Computed values

formula	space group	functional	saturation magnetic polarisation Js [T]
K2TlCeBr6	P2_1/c, no. 14	r2SCAN+U	0.031